Calculated properties

## InAgF6 (space group R-3)
r²SCAN results
separation of the two highest valence bands in the VBM spin channel: 0.00 eV

## In2Ag5F12 (space group C2/m)
r²SCAN results
separation of the two highest valence bands in the VBM spin channel: 0.25 eV

## CrPtLaO6 (space group P-31c)
r²SCAN results
separation of the two highest valence bands in the VBM spin channel: 0.08 eV

## FeCuNa2F7 (space group Cc)
r2SCAN+U results
separation of the two highest valence bands in the VBM spin channel: 0.00 eV

## WFeZn2O6 (space group P1)
r2SCAN+U results
separation of the two highest valence bands in the VBM spin channel: 1.01 eV

## PuSr2O4 (space group Pbam)
r²SCAN results
separation of the two highest valence bands in the VBM spin channel: 0.00 eV

## MnFr2Se2 (space group Ibam)
r2SCAN+rVV10 results
separation of the two highest valence bands in the VBM spin channel: 0.00 eV

## UIn2NaCl6 (space group R3)
r2SCAN+U results
separation of the two highest valence bands in the VBM spin channel: 0.01 eV
depth of the opposite-spin valence-band top below the VBM: 1.99 eV